transition-state theory on ωB97M-V//r²SCAN+rVV10 predicts that the reaction O-Mn(C5H5)* + H2S → O-Mn(SH)* + CpH (co-reactant's ligand exchange; following O-H* + MnCp2 → O-Mn(C5H5)* + CpH; the grafted Mn is bonded to one O and one OH of the surface) on SiO2(101) surface (α-cristobalite) bearing 4.9 OH/nm² as single silanols (1.63 nm² supercell) (remark: r2SCAN+rVV10 missed its lab check on barriers; the reference surface isn't in its lowest form; the reference surface relaxed to a lower form) has a log rate (base 10, s⁻¹ per free site) with the gas at 1 Torr as the initial state, at 100 °C of 0.1, a log rate (base 10, s⁻¹ per free site) with the gas at 1 Torr as the initial state, at 200 °C of 0.5, a log rate (base 10, s⁻¹ per free site) with the gas at 1 Torr as the initial state, at 300 °C of 0.8, a log rate (base 10, s⁻¹ per free site) with the gas at 1 Torr as the initial state, at 400 °C of 1.0, a base-10 logarithm of the rate constant (s⁻¹) at 100 °C, with the adsorbed state as the initial state of 4.0 and a base-10 logarithm of the rate constant (s⁻¹) at 200 °C, with the adsorbed state as the initial state of 5.7.